DFT results

Formula; Symmetry; System; Method; Remark; Result
reaction CO2* → CO* + O* on Ru(0001) precovered with 9.8 CO per nm²; -; periodic surface cell of 1.02 square nanometres; harmonic transition-state theory on rev-vdW-DF2; "this method missed its lab check on clean surfaces' barriers; the barrier may be too high, as the path starts above the reactants' lowest state; any barrier to entering the layer is left out"; log10 of the reaction probability per collision from the gas (300 °C, if the layer doesn't block it) -5.3
Al vacancy on the Al termination of C2/m-phase CuAl(11-1); -; lowest-energy surface rearrangement found without enlarging the surface cell, lattice angle β = 125°; PBEsol + transition-state theory with r²SCAN vibrations; "the same calculation in r2SCAN missed its lab check on pure metals' adatoms; its lowest form is Al vacancy plus Al on Cu's site plus Cu on Al's site; another, rearranged cut of this plane is lower; this form of the face wouldn't be stable in equilibrium; the path runs obliquely to this direction"; "log10 of the defect's own diffusion coefficient in cm²/s at 300 °C (along [1-10]) -15.8; log10 of the surface mass-transport diffusivity δD in cm³/s at 100 °C (along [1-10], stoichiometric crystal) -35.8; log10 of the surface mass-transport diffusivity δD in cm³/s at 300 °C (along [1-10], stoichiometric crystal) -26.6; log10 of the surface mass-transport diffusivity δD in cm³/s at 400 °C (along [1-10], stoichiometric crystal) -24.0"
wurtzite AlN with Lu on 8.33% of the cation sites; -; (0001) film at +3% biaxial strain, one quasi-random Al44Lu4N48 cell, single domain; DFT-LDA; the same calculation in r2SCAN+rVV10 missed its lab check; piezoelectric constant d33,f of a clamped film (along its normal) 11.17 pm/V
an adlayer of atomic I on Ni/Si-terminated NiSi(010) (axes b < a < c); -; 1.16 nm² cell; harmonic free energies on r²SCAN+rVV10//rev-vdW-DF2; "not checked against measurements; rough, and ignores reactions; a lower bound, as no denser layer was counted"; equilibrium coverage (200 °C, under 10 Pa of I2) 7.8 per nm²
interstitially incorporated Ru in amorphous Hf2Si2O5N2; -; total charge +2, EF halfway between the band edges, sample mean over cells with the metal at each cell's lowest-energy site; r²SCAN; "not checked against measurements; a learned potential made the glass"; "solution energy (against bulk Ru) 3.10 eV; solution energy (against a free Ru atom) -3.17 eV"
freestanding (-111)-oriented monoclinic HfO2 (P21/c) thin film with a thickness of 6 cation layers; -; lanthanum doping in the outermost cation plane, 2 La in place of Hf plus 1 O vacancy per 44 Å², bare surfaces; one-shot HSE06 on r²SCAN+rVV10 orbitals and geometries; the same calculation in r2SCAN+rVV10 missed its lab check; segregation energy from the film's middle (negative if favorable) -1.645 eV per La
amorphous indium zinc oxide with an atomic In:Zn ratio of 1:5; -; Zn atom (bonded to 4 O at 1.93 to 2.13 Å), pristine, quenched model 1; r²SCAN; "such values missed their lab check; a learned potential made the glass"; "quadrupole coupling C_Q of ⁶⁷Zn -20.7 MHz; field-gradient asymmetry η 0.59"
Cu2O(100) with 5.6 bridging OH per nm² (a model of copper's native oxide); -; "HfCl4 adsorbed on a full inhibitor layer of ethanol (bound by EtOH + OH* → C2H5O* + H2O; 5.6 per nm²), 1.43 nm² cell"; transition-state theory on HSE06-D3(BJ)//r²SCAN+rVV10; "not checked against measurements; with estimated vibrations"; log10 of the rate constant of molecular desorption in s⁻¹ (150 °C) 12.4
α-quartz silica; #154; hydrogen in an interstitial position paired with a magnesium substitutional on silicon (H_i–Mg_Si), charge 0, spin 1/2, about C1 symmetry, nucleus: H with 1 O at 0.97 Å, part of the defect, 2.61 Å from the atom with the most spin; HSE; -; "isotropic ¹H hyperfine coupling a 0.06 MHz; axial ¹H hyperfine coupling b (A∥ = a + 2b) 2.19 MHz; net spin on the atom (in its Voronoi cell) -0.001 electrons"
amorphous InGaZnO4 quenched at 270 K/ps; -; "O atom (bonded to 1 In, 1 Ga and 1 Zn; 3.12 Å from the defect) at interstitial H (charge +1; as a hydroxyl; nearest metals Ga at 2.4 Å, Zn at 2.4 Å, Zn at 2.6 Å, Zn at 2.9 Å and Zn at 3.2 Å)"; r²SCAN; "such values missed their lab check; a learned potential made the glass"; "quadrupole coupling C_Q of ¹⁷O -5.35 MHz; field-gradient asymmetry η 0.84"
bare, unpassivated (10-10) AlN; -; "C atom (bonded to 3 H and N; one of 2 alike) of intact adsorbed HNMe2, at a coverage of 1.08/nm²"; HSE06 ΔSCF on r²SCAN+rVV10 geometries; not checked against measurements; core-level C 1s binding-energy shift (relative to C bonded to 3 H and N in gaseous HNMe2) 0.09 eV
capacitor at V = 0 (film: wurtzite Al0.67Sc0.33N (0001), both electrodes: TiN (111) with N termination); -; 8 cation layers, ordered alloy whose minority cations form zigzag chains, rocksalt TiN pseudomorphic to the film, single ferroelectric domain, abrupt junctions; r²SCAN+rVV10; not checked against measurements; mean out-of-plane polar cation-anion offset in the bulk 0.50 Å
gas-phase insertion Pt(MeCp)(CH3)3 + SiH2 → Pt(SiH2CH3)(MeCp)(CH3)2; -; -; transition-state theory with Eckart tunneling on PBE0-D3(BJ)//ωB97X-D3(BJ); "the same calculation in ωB97M-V missed its lab check on rates; a lower saddle may exist; may be far slower at low pressure"; "log10 of the rate constant in cm³ molecule⁻¹ s⁻¹ (100 °C, high-pressure limit) -13.5; log10 of the rate constant in cm³ molecule⁻¹ s⁻¹ (200 °C, high-pressure limit) -13.7; log10 of the rate constant in cm³ molecule⁻¹ s⁻¹ (300 °C, high-pressure limit) -13.9; log10 of the rate constant in cm³ molecule⁻¹ s⁻¹ (400 °C, high-pressure limit) -13.9"
clean Mo(110); -; "reaction [C4H9S]* + Mo(MeCp)(CO)2(NO) → [C4H9S]Mo(MeCp)(CO)(NO)* + CO (Mo(MeCp)(CO)2(NO) = dicarbonyl(methylcyclopentadienyl)(nitrosyl)molybdenum) at a full inhibitor layer of butanethiol (bound by BuSH → C4H9S* + ½ H2; 5.9 per nm²), less one molecule per cell,, cell footprint 1.54 nm², gas pressure set to 10 Pa"; transition-state theory on rev-vdW-DF2//r²SCAN+rVV10; "not checked against measurements; from a constrained structure, not a true saddle; the top may be a constrained point on the way into the layer; with estimated vibrations"; log10 of the rate constant of the reaction from the adsorbed state in s⁻¹ (250 °C) -9.4
polar dissociation of [LiI]2(g) into LiI⁺ and LiI⁻ by electron impact; -; -; r²SCAN-D4//ωB97X-D3(BJ); not checked against measurements; thermochemical threshold energy at 0 K 9.31 eV
a free-standing (010) film of 3 cation layers cut from β (C2/m) Ga2O3; -; indexed on a 12.2 × 3.0 × 5.8 Å cell, bare; one-shot HSE06 on r²SCAN+rVV10 orbitals and geometries; "not checked against measurements; the film left that phase as it relaxed, and what it became depends on the search; the k-mesh can miss a band edge"; "ionisation energy (mean of both faces) 8.69 eV; electron affinity (mean of both faces) 4.71 eV; computed band gap (counting any surface states) 3.98 eV"
individual Cu ad-atom on Cu(111) whose topmost layer has one in four atoms replaced by Zn; -; -; r²SCAN+rVV10; "this method missed its lab check on metal adatoms; the added element's arrangement is assumed"; adsorption energy from the free atom (negative if bound) -3.115 eV
a-HfO2/a-InGaZnO4 stack; -; "O atom (bonded to 3 Ga at 1.87 to 1.92 Å; 3.0 Å from the defect's centre; 4.6 Å into the amorphous InGaZnO4 from the interface) at an O vacancy (charge +2; 6.5 Å into the amorphous InGaZnO4 from the interface) in a stack"; PBEsol ΔSCF on HSE06 geometries; "atoms' shifts narrowly missed their lab check; one small model of the interface"; "core-level O 1s binding-energy shift (relative to the same atom without the defect) 0.19 eV; initial-state part of the O 1s shift (relative to the same atom without the defect) 0.19 eV; final-state (screening) part of the O 1s shift (relative to the same atom without the defect) 0.00 eV"
initially bare Al(110), after adsorbing 2.2 O per nm²; -; 0.90 nm² cell; RPBE//r²SCAN+rVV10; r2SCAN+rVV10 missed its lab check on level shifts; "work function 3.92 eV; change in work function from the unmodified surface -0.11 eV"
gaseous c-C5F10; -; name: decafluorocyclopentane; PBE0-D3(BJ)//ωB97X-D3(BJ); -; "vertical ionization energy 12.35 eV; adiabatic ionization energy 11.51 eV"
the gas-phase dissociative electron attachment e⁻ + BrF3 → BrF2⁻ + F; -; -; CCSD(T)//ωB97X-D3(BJ); not checked against measurements; thermochemical threshold energy at 0 K -2.20 eV
intermediate in the aqueous cleavage of the Si-O bond of SiF2-O in the ring SiF2O(SiH2O)3 (a cluster model of SiO2) by OH⁻; -; "3 further explicit waters, etchant at 1 mol/L, associative path; at this point: adduct"; B3LYP-D4/C-PCM; -; Si-O distance (bond to the leaving group) 1.668 Å
hydroxylated rutile SnO2(110), with 4.7 terminal OH and 4.7 bridging OH per nm²; -; "Cl atom (in Cl3Hf; bonded to Hf; accepting an H bond from O; one of 3 alike) of the adsorbed product of the step O-H* + HfCl4 → O-HfCl3* + HCl, at a coverage of 0.78/nm²"; HSE06 ΔSCF on r²SCAN+rVV10 geometries; "not checked against measurements; the product may have lower forms"; core-level Cl 2p3/2 binding-energy shift (relative to Cl bonded to Hf in gaseous HfCl4) -2.32 eV
bare, unpassivated (110) RuAl; -; "surface Al atom (bonded to 6 Ru and 4 Al, and to Cl and Mo of the adsorbate; 0.2 Å below the adsorbate-free surface's top heavy atom) beside intact adsorbed MoO2Cl2, at a coverage of 1.00/nm²"; r²SCAN ΔSCF on r²SCAN+rVV10 geometries; "its lab check passed, but had no case like this; partly dissociated, with a bond stretched by over 18%; its calibration, in a metal, may not carry over; at best metastable, as a reacted form is lower"; core-level Al 2p3/2 binding energy (from the Fermi level, calibrated to one measured line) 72.21 eV